CuAgHgSiTe4 [I-4] | r2SCAN | formation enthalpy: -0.14 eV/atom
Sc2TeSe [R3m] | HSE06 (remark: doubtful: it includes the strain energy of another functional's geometry) | formation enthalpy: -1.56 eV/atom
monoclinic Cu2ZnAl2Se5 [No. 8] | r2SCAN+SOC (remark: doubtful: it includes the strain energy of another functional's geometry) | formation enthalpy: -0.76 eV/atom
tetragonal Sc2HfNbO [No. 123] | r2SCAN | formation enthalpy: -1.18 eV/atom
trigonal Rb2KAlF6 [No. 164] | PBEsol | formation enthalpy: -3.13 eV/atom
Ta2Nb2CN [Pm] | PBEsol | formation enthalpy: -0.80 eV/atom
rhombohedral LaInSe2 [No. 160] | r2SCAN+rVV10+SOC | formation enthalpy: -1.50 eV/atom
MgHg2Zn2Te5 [R3m] | PET-OMat-S (machine-learned potential) | formation enthalpy: -0.41 eV/atom
trigonal In2Ga3AlN6 [No. 156] | r2SCAN | formation enthalpy: -0.55 eV/atom
trigonal BaGaSb [No. 156] | PET-OMAD-S (machine-learned potential) | formation enthalpy: -0.67 eV/atom
cubic MgYRhCu [No. 216] | LDA | formation enthalpy: -0.39 eV/atom
tetragonal CdPdAu6 [No. 139] | LAK (remark: doubtful: it includes the strain energy of another functional's geometry) | formation enthalpy: -0.09 eV/atom
PoTeCl2 [C2/m] | HSE06+D3(BJ) | formation enthalpy: -0.46 eV/atom
Ga5P4Sb [R3m] | PET-MAD-S 1.6 (machine-learned potential) | formation enthalpy: -0.42 eV/atom
YTlGeCl6 [P312] | r2SCAN | formation enthalpy: -1.73 eV/atom
cubic Sr2LaNbO6 [No. 225] | PBEsol | formation enthalpy: -2.95 eV/atom